Calculated properties

## SrLuCuSe2S [Cmc21]
HSE06 results
volume: 23.3 A^3/atom

## CuGa3As2Se2 [P-4m2]
LDA results
wavenumber of the lowest-lying optical phonon at the Brillouin zone centre (negative if imaginary): 55.47 1/cm

## Lu3LiAl2 [P4/mmm]
HSE06 results
wavenumber of the lowest-lying optical phonon at the Brillouin zone centre (negative if imaginary): 62.88 1/cm

## V2Mn [I4/mmm], -0.5% biaxial strain in the (110) plane
optB88-vdW results
computed electronic band gap: 0.00 eV

## Au3SeF2 [Immm]
HSE06 results
wavenumber of the lowest-lying optical phonon at the Brillouin zone centre (negative if imaginary): -48.01 1/cm

## In2GaAl2Sb5 [R3m], under an applied pressure of 2 GPa
PET-OMat-S (machine-learned potential) results
wavenumber of the lowest-lying optical phonon at the Brillouin zone centre (negative if imaginary): 24.24 1/cm

## ScNi2Si [P63/mmc]
HISS results
computed electronic band gap: 0.00 eV

## Ge4SSeTe2 [R3m]
PET-OMat-S (machine-learned potential) results
E_f: -0.01 eV atom⁻¹

## SrLaRu [Cmcm]
MACE-MPA-0 (machine-learned potential) results
isotropic shear modulus μ (Hill approximation): 8.56 GPa
Young's modulus (Voigt–Reuss–Hill average): 23.61 GPa
VRH Poisson's ratio: 0.379
longitudinal wave speed cL in a polycrystal: 2.817 km/s
transverse sound velocity vt of the polycrystalline aggregate: 1.242 km/s
elastic Debye temperature θD: 130.6 K

## Zr8CuAgGa2 [P422]
HISS results
DOS within ~0.4 eV of EF: 0.691 states/eV per atom

## Nb2ZrTiN4 [P3m1]
vdW-DF3-opt2 results
DOS within ~0.2 eV of EF: 0.371 states/eV per atom

## InAl3Ga2N6 [Cm]
LDA results
volume: 11.2 A^3/atom